Calculated properties

Compound, Space group, System, Functional, Remark, Result, experiment
Zr2RuC, P6_3/mmc, -, PET-MAD-S 1.6 (machine-learned potential), -, GH 87.61 GPa; modulus of elasticity (Hill average) 225.2 GPa; elastic constant C11 304.1 GPa; elastic constant C12 84.01 GPa; elastic constant C13 113.4 GPa; elastic constant C33 352.8 GPa, -
B3N2As, I-4m2, -1.6% biaxial strain in the (001) plane, PBEsol, -, elastic constant C33 563.9 GPa; elastic constant C44 262.5 GPa; E_strain 7.443 meV per atom; average in-plane stress (tensile positive) -9.429 GPa; Poisson's ratio νH in the Hill approximation 0.174; polycrystalline longitudinal sound velocity 11.16 km/s, -
ordered Hg0.5Zn0.5S0.5Se0.5, P3m1, -, LDA, -, elastic constant C44 19.22 GPa; Poisson's ratio νH in the Hill approximation 0.352; polycrystalline longitudinal sound velocity 3.699 km/s; transverse elastic wave velocity in the polycrystal 1.766 km/s; Debye temperature ΘD from the average sound velocity 208.3 K, -
AlSb, F-43m, uniaxially strained by +1.5% along [110], HSE06, -, theoretical Eg 1.69 eV, "unstrained AlSb (sphalerite, F-43m): band gap = 1.6 eV (298 K)"
TiN, Fm-3m, constrained to the TiC lattice, vdW-DF-C09, -, average DOS within approximately ±0.2 eV of the Fermi level 0.444 states/eV per atom; Fermi velocity averaged over the Fermi surface 6.802 10⁵ m/s, -
MgZn2-type BaMg2, -, -, PET-OMAD-S (machine-learned potential), without LO-TO splitting, highest-frequency Γ mode without LO–TO splitting 213 1/cm, -
L12 ScGa3, Pm-3m, -, LDA (VWN), -, average DOS within approximately ±0.2 eV of the Fermi level 0.432 states/eV per atom, -
ZrNbN, P3m1, -, r2SCAN, -, mean atomic volume 14.9 Å³/atom, -